First-principles data

Q: What does MACE-MPA-0 (machine-learned potential) give for a neutral Ni vacancy (6-fold site) in W4Ni9 (R-3m) (52-atom cell, Ni-rich)?
A: The formation energy is 1.21 eV.

Q: What does DFT-HSE06 give for phosphorus substituting for sulfur (6-fold site) in RbKAu2S2 (Amm2) (1/8 substitution)?
A: The calculated widest gap near the Fermi level is 1.442 eV, the calculated gap between filled and empty levels is 1.268 eV, the net spin moment of the cell is 1 μB and the largest spin moment on one atom is 0.367 μB.

In experiments on MgTe (phase not stated), the formation enthalpy is -50 kcal/mol (298 K).
Q: What does DFT-HSE06 give for magnesium telluride (P4_2/mnm)?
A: The formation energy is -1.01 eV/atom.

Q: What does DFT-HSE06 give for the (10-11) surface of Ir2CuAl4 (R-3m) (10.8 Å film) (remark: doubtful: it includes the strain energy of another functional's geometry)?
A: The surface energy is 2.14 J/m2.